We ran r2SCAN+rVV10 on the polar Pca2₁ phase of ZrO2 with 12.5 cat.% Gd and F on 6.25% of anion sites (no applied stress, Zr28Gd4O60F4 quasirandom supercell (one configuration), homogeneous reversal via polar-spacer layer interchange) (remark: not checked against measurements) and found that its activation barrier for ferroelectric switching is 78.7 meV per formula unit, its energy difference between the reversed and initial states at fixed dopant positions is 65.0 meV per formula unit and its Psp (half the switching charge along c) is 48.3 μC/cm2.

When (Ca, Hf)-codoped w-GaN with Ca on 16.7% and Hf on 16.7% of cation sites ((0001) film under 0% biaxial strain, one quasirandom Ga32Ca8Hf8N48 supercell, lowest of the unconstrained polarization-reversal paths found, 48 f.u. reversed) is calculated with HSE06 on r2SCAN+rVV10 geometries (remark: not checked against measurements), the activation barrier for ferroelectric switching is 76.7 meV per formula unit.

When (Be, Zr)-codoped w-GaN with Be on 25% and Zr on 25% of cation sites (zero stress, single Ga24Be12Zr12N48 SQS, lowest-energy unconstrained switching path found, 48 f.u. reversed) is calculated with LDA (remark: not checked against measurements), the activation barrier for ferroelectric switching is 64.8 meV per formula unit.

We ran LDA on vacancy-compensated, anion-doped Pca2₁ ZrO2 with N on 3.12% of anion sites and 1.56% of O sites empty ((001) film, in-plane strain -2% (biaxial), Zr32O61N2 cell, uniform P → −P with polar and spacer layers swapped) (remark: not checked against measurements) and found that its activation barrier for ferroelectric switching is 52.4 meV per formula unit, its energy difference between the reversed and initial states at fixed dopant positions is 41.6 meV per formula unit and its Psp (half the switching charge along c) is 57.9 μC/cm2.